First-principles data

[r²SCAN+rVV10] ordered Ba0.5Ca0.5LaSe2 (P2/m, monoclinic): barium 5d density of states at the Fermi energy per eV per barium atom = 0.48, calcium 3d density of states at the Fermi energy per eV per calcium atom = 0.25, lanthanum 5d density of states at the Fermi energy per eV per lanthanum atom = 1.03, lanthanum 4f density of states at the Fermi energy per eV per lanthanum atom = 0.16, selenium 4p density of states at the Fermi energy per eV per selenium atom = 0.060
[DFT (r2SCAN)] SrIrSi2 (Cmcm, orthorhombic): strontium 4d density of states at the Fermi energy per eV per strontium atom = 0.34, iridium 5d density of states at the Fermi energy per eV per iridium atom = 0.42, silicon 3p density of states at the Fermi energy per eV per silicon atom = 0.32
[DFT (r2SCAN)] ordered In0.75Ga0.25 (Imm2, orthorhombic): indium 5s density of states at the Fermi energy per eV per indium atom = 0.13, indium 5p density of states at the Fermi energy per eV per indium atom = 0.30, gallium 4s density of states at the Fermi energy per eV per gallium atom = 0.10, gallium 4p density of states at the Fermi energy per eV per gallium atom = 0.33
[DFT (r2SCAN)] Cu3Ag (C2/m): copper 3d density of states at the Fermi energy per eV per copper atom = 0.085, silver 4d density of states at the Fermi energy per eV per silver atom = 0.052
[DFT (r2SCAN)] Mg3InGa2 (P4/mmm, tetragonal): indium 5s density of states at the Fermi energy per eV per indium atom = 0.080, indium 5p density of states at the Fermi energy per eV per indium atom = 0.38, gallium 4s density of states at the Fermi energy per eV per gallium atom = 0.088, gallium 4p density of states at the Fermi energy per eV per gallium atom = 0.44
[DFT (r2SCAN)] Mn7B3 (P6_3mc, hexagonal): manganese 3d density of states at the Fermi energy per eV per manganese atom = 0.61, boron 2p density of states at the Fermi energy per eV per boron atom = 0.18
[DFT (r2SCAN)] La2Pd4Zn3In (P-4m2, tetragonal): lanthanum 5d density of states at the Fermi energy per eV per lanthanum atom = 0.86, lanthanum 4f density of states at the Fermi energy per eV per lanthanum atom = 0.10, palladium 4d density of states at the Fermi energy per eV per palladium atom = 0.18, zinc 3d density of states at the Fermi energy per eV per zinc atom = 0.009, indium 5s density of states at the Fermi energy per eV per indium atom = 0.080, indium 5p density of states at the Fermi energy per eV per indium atom = 0.69
[r²SCAN+rVV10] La4BiPTe2 (P2/m, monoclinic): tellurium 5p density of states at the Fermi energy per eV per tellurium atom = 0.073
[DFT (r2SCAN)] VFe4Pd (F-43m, cubic): vanadium 3d density of states at the Fermi energy per eV per vanadium atom = 0.71, iron 3d density of states at the Fermi energy per eV per iron atom = 0.44, palladium 4d density of states at the Fermi energy per eV per palladium atom = 0.19
[DFT (r2SCAN)] Sc4MgAgGa2 (R-3m, rhombohedral): scandium 3d density of states at the Fermi energy per eV per scandium atom = 1.22, silver 4d density of states at the Fermi energy per eV per silver atom = 0.12, gallium 4s density of states at the Fermi energy per eV per gallium atom = 0.012, gallium 4p density of states at the Fermi energy per eV per gallium atom = 0.070
[DFT (r2SCAN)] Hf3Co2Pd (P4/mmm, tetragonal): hafnium 5d density of states at the Fermi energy per eV per hafnium atom = 0.76, cobalt 3d density of states at the Fermi energy per eV per cobalt atom = 0.24, palladium 4d density of states at the Fermi energy per eV per palladium atom = 0.27
[DFT (r2SCAN)] Ca3Au8Bi (R3m, rhombohedral): calcium 3d density of states at the Fermi energy per eV per calcium atom = 0.25, gold 5d density of states at the Fermi energy per eV per gold atom = 0.081, bismuth 6s density of states at the Fermi energy per eV per bismuth atom = 0.030, bismuth 6p density of states at the Fermi energy per eV per bismuth atom = 0.59
[DFT (r2SCAN)] FeCo2B (Pnma, orthorhombic): iron 3d density of states at the Fermi energy per eV per iron atom = 0.50, cobalt 3d density of states at the Fermi energy per eV per cobalt atom = 0.76, boron 2p density of states at the Fermi energy per eV per boron atom = 0.17
[r²SCAN+rVV10] K8PuO6 (R-3): plutonium 6d density of states at the Fermi energy per eV per plutonium atom = 0.001, plutonium 5f density of states at the Fermi energy per eV per plutonium atom = 0.95, oxygen 2p density of states at the Fermi energy per eV per oxygen atom = 0.036
[DFT (r2SCAN)] YAu2Ga2 (I4/mmm, tetragonal): yttrium 4d density of states at the Fermi energy per eV per yttrium atom = 0.66, gold 5d density of states at the Fermi energy per eV per gold atom = 0.10, gallium 4s density of states at the Fermi energy per eV per gallium atom = 0.042, gallium 4p density of states at the Fermi energy per eV per gallium atom = 0.46
[DFT (r2SCAN)] V4W3Al (Pmmm, orthorhombic): vanadium 3d density of states at the Fermi energy per eV per vanadium atom = 0.74, tungsten 5d density of states at the Fermi energy per eV per tungsten atom = 0.36, aluminum 3p density of states at the Fermi energy per eV per aluminum atom = 0.23